First-principles data

HSE06 predicts that tetragonal La2Lu2Ge2O (I4/mmm) has a density of states within about 0.2 eV of the Fermi level of 0.752 states/eV per atom.
LDA gives NiSi2 (Fm-3m) a density of states within about 0.2 eV of the Fermi level of 0.293 states/eV per atom and a mean Fermi velocity of 6.624 10⁵ m/s.
PBEsol+SOC predicts that orthorhombic Mn2NbB4 (Immm) has a density of states within about 0.2 eV of the Fermi level of 0.372 states/eV per atom, a largest spin moment on one atom of 1.922 μB and a largest orbital moment on one atom, in size of 0.010 μB.
LDA gives cubic HfZrIr6B (F-43m) a density of states within about 0.2 eV of the Fermi level of 0.396 states/eV per atom.
r2SCAN gives Hf3Zr3GeSi2 (P-62m) (on the lattice of Hf3Ti3GeSi2) a density of states within about 0.2 eV of the Fermi level of 0.650 states/eV per atom, a shear modulus (Hill average) of 90.42 GPa, a Young's modulus (Hill average) of 237.3 GPa, an elastic constant C11 of 326.6 GPa, an elastic constant C12 of 158.4 GPa and an elastic constant C13 of 165.7 GPa.
BEEF-vdW predicts that tetragonal VCuAl (P4/nmm) (-1.5% biaxial strain in the (100) plane) has a density of states within about 0.2 eV of the Fermi level of 0.569 states/eV per atom, an energy relative to the unstrained cell of 3.939 meV/atom and a mean in-plane stress, positive in tension of -2.799 GPa.
r2SCAN gives Bi2RuNiO6 (P4/mmm) a density of states within about 0.2 eV of the Fermi level of 0.329 states/eV per atom, a spin polarisation near the Fermi level of -64.31 % and a largest spin moment on one atom of 1.564 μB.
r2SCAN predicts that monoclinic Hg5S2Se2Te (C2/m) has a density of states within about 0.2 eV of the Fermi level of 0.312 states/eV per atom.
r2SCAN gives hexagonal ScCu2Al3 (P6/mmm) (on the lattice of YCu2Al3) a density of states within about 0.2 eV of the Fermi level of 0.281 states/eV per atom.
PBEsol predicts that orthorhombic Ba4Pd (Fdd2) has a density of states within about 0.2 eV of the Fermi level of 0.874 states/eV per atom.
HSE06 predicts that trigonal NbW2Se2Te4 (P3m1) has a density of states within about 0.2 eV of the Fermi level of 0.356 states/eV per atom.
r2SCAN predicts that tetragonal Y2Cu2In (P4/mbm) (+1.6% uniaxial strain along [110]) has a density of states within about 0.2 eV of the Fermi level of 0.741 states/eV per atom, an energy relative to the unstrained cell of 1.330 meV/atom and a uniaxial stress, positive in tension of 1.249 GPa.
OFR2 gives orthorhombic Hf3TiN2 (Amm2) (+1% biaxial strain in the (001) plane, other dimensions held) a density of states within about 0.2 eV of the Fermi level of 0.449 states/eV per atom.
r2SCAN gives VWGe4 (C2/m) (-1.6% biaxial strain in the (100) plane) a density of states within about 0.2 eV of the Fermi level of 0.348 states/eV per atom, an energy relative to the unstrained cell of 9.543 meV/atom and a mean in-plane stress, positive in tension of -6.352 GPa.
WC+SOC predicts that cubic AuCu (Pm-3m) has a density of states within about 0.2 eV of the Fermi level of 0.312 states/eV per atom and a mean Fermi velocity of 10.49 10⁵ m/s.
PBEsol predicts that CdZn2BiSb (P-3m1) (-1.5% biaxial strain in the (0001) plane) has a density of states within about 0.2 eV of the Fermi level of 0.353 states/eV per atom, an energy relative to the unstrained cell of 3.638 meV/atom and a mean in-plane stress, positive in tension of -1.486 GPa.